Computed values

compound, symmetry, case, theory, calculated HOMO-LUMO gap [eV]
AgAuF4, "I4/mcm, no. 140", "Ag(Au)^× center, 24-atom supercell", HSE06@PBE, 1.579